Calculated properties

We ran PBEsol on O$_3$RuY(001) surface (space group Pnma, #62) (7.7 Å film) (remark: doubtful) and found that its specific surface energy is 1.74 J m-2.
We ran HSE06 on Cu$_5$Rh$_2$(001) surface (space group C2/c, #15) (10.0 Å film) (remark: doubtful: it includes the strain energy of another functional's geometry) and found that its specific surface energy is 1.86 J m-2.
When AlCu(010) surface (space group P2$_1$/m, #11) (10.0 Å film) is calculated with PBEsol, the specific surface energy is 1.54 J m-2.
We ran r2SCAN+rVV10 on the (110) surface of Ti3Ni2 (space group P4/mmm) (6.3 Å film) and found that its specific surface energy is 2.08 J m-2.
We ran r2SCAN on AgNiPt$_2$(11$\bar{2}$0) surface (space group R$\bar{3}$m, #166) (6.8 Å film) and found that its specific surface energy is 1.84 J m-2.
When SiW$_2$(010) surface (space group Fddd, #70) (6.3 Å film) is calculated with HSE06 (remark: doubtful: it includes the strain energy of another functional's geometry), the specific surface energy is 2.87 J m-2.
When the (101) surface of ZrV2Ga4 (space group I4/mmm) (4.0 Å film) is calculated with r2SCAN, the specific surface energy is 1.56 J m-2.
When HgSnYb(11$\bar{2}$0) surface (space group P6$_3$mc, #186) (7.2 Å film) is calculated with HSEsol (remark: doubtful: it includes the strain energy of another functional's geometry), the specific surface energy is 0.90 J m-2.
When Al$_2$Ru(010) surface (space group Fddd, #70) (12.0 Å film) is calculated with PBEsol, the specific surface energy is 2.63 J m-2.
We ran r2SCAN+rVV10 on the (001) surface of CoPt2 (space group I41/amd) (17.2 Å film) (remark: doubtful: it includes the strain energy of another functional's geometry) and found that its specific surface energy is 2.67 J m-2.
We ran HSEsol on Al$_5$Co$_4$Ni(110) surface (space group P4/mmm, #123) (4.0 Å film) (remark: doubtful: it includes the strain energy of another functional's geometry) and found that its specific surface energy is 2.62 J m-2.
When Ag$_4$CuIn(11$\bar{2}$0) surface (space group P3m1, #156) (4.4 Å film) is calculated with PBEsol, the specific surface energy is 1.00 J m-2.
When FePdRh(100) surface (space group P4/nmm, #129) (5.4 Å film) is calculated with PET-OMat-S (machine-learned potential) (remark: doubtful: the cells may differ in a second way, such as a distortion that only some of them made, so their differences needn't come from the stated change), the specific surface energy is 1.94 J m-2.
When Al$_4$MnPd$_3$(110) surface (space group P4/mmm, #123) (10.5 Å film) is calculated with PBEsol, the specific surface energy is 1.55 J m-2.
We ran PBEsol on a (001)-oriented surface of Na3HoCl6 (sodium holmium chloride) (space group P2_1/c, no. 14) (5.0 Å slab) and found that its specific surface energy is 0.20 J m-2.
When the (010) surface of Au3InAl (space group P21/m) (4.3 Å film) is calculated with LDA (remark: doubtful: it includes the strain energy of another functional's geometry), the specific surface energy is 1.23 J m-2.
We ran PBEsol on ThCr2Si2-type As$_2$BaRu$_2$(101) surface (space group I4/mmm, #139) (3.9 Å film) and found that its specific surface energy is 1.40 J m-2.
We ran HSE06 on Al$_3$CoSc$_2$(10$\bar{1}$0) surface (space group P6$_3$/mmc, #194) (13.6 Å film) (remark: doubtful: it includes the strain energy of another functional's geometry) and found that its specific surface energy is 1.54 J m-2.
We ran r2SCAN on the (10-10) surface of Rh2Au3Zn4 (space group P-3m1) (7.4 Å film) and found that its specific surface energy is 1.51 J m-2.
We ran HSE06 on the (10-10) surface of hexagonal ZrO (space group P-62m) (7.6 Å film) (remark: doubtful: it includes the strain energy of another functional's geometry) and found that its specific surface energy is 2.48 J m-2.
We ran PET-OMAD-S (machine-learned potential) on AuIn$_6$Pd$_5$(001) surface (space group P2/m, #10) (14.0 Å film) (remark: doubtful) and found that its specific surface energy is 0.82 J m-2.
When L12 CrPt$_3$(111) surface (4.5 Å film) is calculated with r2SCAN+SOC (remark: doubtful: it includes the strain energy of another functional's geometry), the specific surface energy is 1.79 J m-2.
When Mg$_2$Sn$_2$Sr(100) surface (space group P4/nmm, #129) (7.1 Å film) is calculated with r2SCAN+rVV10, the specific surface energy is 0.74 J m-2.
We ran PET-OMat-S (machine-learned potential) on As$_2$KRh$_2$(101) surface (space group I4/mmm, #139) (11.4 Å film) and found that its specific surface energy is 0.77 J m-2.